crystal & system & method & remark & result \\
\hline
β-Si$_3$N$_4$(0001) surface with 6.0 NH$_2$/nm² and 6.0 NH/nm² & reaction N-H* + B(OMe)3 → N-B(OMe)2* + MeOH (first ligand exchange), 1.50 nm² cell & HSE06-D3(BJ)//r2SCAN+rVV10 & not checked against measurements & pre-reaction adsorption energy (negative = energetically favorable) -0.57 eV; reaction energy with reactants and products at infinite separation -0.06 eV; reaction energy ΔE from non-interacting reactants to adsorbed products, desorption not included -0.27 eV; gaseous product desorption energy 0.22 eV \\
clean Si(100)-p(2×2) with buckled dimers & reaction HfCl4 → HfCl3* + Cl* (dissociative adsorption), 1.18 nm² cell & RPBE//r2SCAN+rVV10 & not checked against measurements; a more strongly bound state lies off this path & ΔE$_{ads}$ before reaction (negative if bound) -0.21 eV \\
hydrogen-covered germanium (110) surface & reaction SiH3CH3(g) + H* → SiH2CH3* + H2(g) (exchange with a surface group; the two bonds swap partners) at a surface Ge atom, 1.36 nm² cell & RPBE//r2SCAN+rVV10 & not checked against measurements & ΔE$_{ads}$ before reaction (negative if bound) 0.11 eV; energy of the separated products relative to the separated reactants 0.10 eV; product-complex energy relative to the separated reactants (products adsorbed, not yet desorbed) 0.11 eV; product desorption energy -0.01 eV \\
amorphous SiO$_2$ with a surface OH density of 4.1 nm⁻² & reaction (O)2Ta(NMe2)3* + H2O → (O)2Ta(NMe2)2(OH)* + HNMe2 (co-reactant's ligand exchange; following O-H* + Ta(NMe2)5 → O-Ta(NMe2)4* + HNMe2 and then O-H* + O-Ta(NMe2)4* → (O)2Ta(NMe2)3* + HNMe2; the grafted Ta is bonded to two O of the surface), 1.45 nm² cell & RPBE//r2SCAN+rVV10 & not checked against measurements; one patch of a glass that a learned potential made & pre-reaction adsorption energy (negative = energetically favorable) -0.27 eV; reaction energy with reactants and products at infinite separation -0.61 eV; reaction energy ΔE from non-interacting reactants to adsorbed products, desorption not included -0.71 eV; gaseous product desorption energy 0.10 eV \\
clean (0001) surface of AlN with aluminum adatoms in a 2×2 pattern & reaction Si2H6(g) → SiH3* + SiH3* (dissociative adsorption; SiH3 goes to the Al adatom and SiH3 to the Al rest atom) at an adatom and the nearest rest atom (bare Al and bare Al), 1.00 nm² cell & rev-vdW-DF2//r2SCAN+rVV10 & not checked against measurements & pre-reaction adsorption energy (negative = energetically favorable) -0.84 eV \\
amorphous Al$_2$O$_3$ (7.2 F nm⁻²) & ligand transfer F* + HI → I* + HF, which hands I to a top Al atom (originally bonded to 2 O and 2 F), 1.11 nm² cell & RPBE//r2SCAN+rVV10 & not checked against measurements; one patch of a glass that a learned potential made; the surface is metastable, as it has a lower form & adsorption energy of the reactant in the initial state, negative when bound -0.15 eV; ΔE (separated reactants → separated products) 0.46 eV; final-state energy before desorption, relative to the separated reactants 0.40 eV; E$_{des}$ of the gaseous product 0.05 eV \\